First-principles data

HfO2(-111) (monoclinic, hydroxylated, 2.3 terminal OH nm⁻² + 2.3 bridging OH nm⁻²), Hf atom (bonded to 4 N and C, and to 2 O of the surface) of intact adsorbed Hf(NEtMe)4, coverage 0.76 × 10¹⁴ cm⁻² | r²SCAN on r²SCAN+rVV10 geometries | Bader charge of Hf (ground state) 2.47 e | Bader charge of Hf (with the core hole, counting its charge) 2.45 e | adsorbate's gain of Bader electrons with the core hole (which overstates the charge transfer) 0.28
α-cristobalite SiO2(101) with 4.9 Q³ silanols/nm², Hf atom (in C8H21HfN2; bonded to H and 2 N, and to 2 O of the surface) of the adsorbed product of the step O-Hf(NEt2)3* → O-HfH(NEt2)2* + EtN=CHMe (earlier: Hf(NEt2)4 binds at O-H and loses NEt2 as HNEt2), coverage 0.61 × 10¹⁴ cm⁻² | r²SCAN on r²SCAN+rVV10 geometries (remark: the product may have lower forms) | Bader charge of Hf (ground state) 2.35 e | Bader charge of Hf (with the core hole, counting its charge) 2.34 e | adsorbate's gain of Bader electrons with the core hole (which overstates the charge transfer) 0.23
one Hf atom on suspended single-layer 1T-PtS2 with a closest-spaced pair of V_S, one per face, at the relaxed adatom position | r²SCAN+rVV10 | Bader charge of Hf 2.07 e | Hirshfeld moment of Hf 0.00 μB | net spin moment 0 μB | shortest Hf-S distance 2.44 Å | shortest Hf-Pt distance 2.52 Å
amorphous HfO2 between TiN(001) electrodes with 5.2 more O per nm², Hf atom (bonded to 5 O at 1.99 to 2.09 Å; 3.5 Å into the amorphous HfO2 from the electrode's outer plane) in a stack | r²SCAN (remark: one small model of the interface; the stack has a lower, rebuilt form) | Bader charge of Hf (ground state) 2.69 e | gain of electrons on the atom with a core hole (in the bands within about 1 eV of the Fermi level) 0.21
ordered Hf0.5Zr0.5O2 (Pc, #7), carbon atom occupying an oxygen lattice site adjacent to a hydrogen interstitial defect (C_O–H_i), polar orthorhombic phase, alternating Hf/Zr (001) layers, charge state -3, O site coordinated by 2 Hf (2.13–2.25 Å) and 2 Zr (2.13–2.26 Å) | r²SCAN | Bader charge of Hf (one atom 1.6 Å from the defect's centre) 2.44 e | Bader charge of Hf (one atom 2.0 Å from the defect's centre) 2.52 e | Bader charge of O (mean over 2 atoms 2.1 Å from the defect's centre) -1.33 e | Bader charge of Zr (one atom 2.3 Å from the defect's centre) 2.50 e | Bader charge of O (one atom 2.4 Å from the defect's centre) -1.35 e | Bader charge of O (one atom 2.9 Å from the defect's centre) -1.34 e
(0001)-oriented α-Al2O3 with its surface hydroxylated to 15.3 bridging OH per nm², Hf atom (in Cl3Hf; bonded to 3 Cl, and to 3 O of the surface) of the adsorbed product of the step O-H* + HfCl4 → O-HfCl3* + HCl, coverage 0.73 × 10¹⁴ cm⁻² | r²SCAN on r²SCAN+rVV10 geometries (remark: the product may have lower forms) | Bader charge of Hf (ground state) 2.53 e | Bader charge of Hf (with the core hole, counting its charge) 2.59 e | adsorbate's gain of Bader electrons with the core hole (which overstates the charge transfer) 0.39
Si0.5Ge0.5(100)-(2×1):H with one H per dimer atom, Hf atom (in Cl3Hf; bonded to 3 Cl, and to Si of the surface) of the adsorbed product of the step Si-H* + HfCl4 → Si-HfCl3* + HCl, coverage 0.82 × 10¹⁴ cm⁻² | r²SCAN on r²SCAN+rVV10 geometries (remark: one random arrangement of the alloy; the product may have lower forms) | Bader charge of Hf (ground state) 2.08 e